Calculated properties

When PdPtB [No. 43] is calculated with r2SCAN, the B quadrupolar coupling magnitude is 0.477 MHz and the highest NQR transition frequency for B is 0.263 MHz.

When Hf6Co5Rh [No. 12] is calculated with r2SCAN, the largest sphere-integrated spin magnetisation is 1.13 μB.

When CaMnP2O7 [No. 2] is calculated with r2SCAN+U, the zz component of the Ca electric-field-gradient tensor in its principal axis system is 2.89 ×10²¹ V/m², the η_Q(Ca) is 0.47, the Ca quadrupolar coupling magnitude is 2.85 MHz, the highest NQR transition frequency for Ca is 0.597 MHz, the zz component of the Mn electric-field-gradient tensor in its principal axis system is -1.80 ×10²¹ V/m² and the η_Q(Mn) is 0.26.

When alpha-Na2CuP2O7 is calculated with r2SCAN+U, the paramagnetic Curie–Weiss temperature is -0.64 K.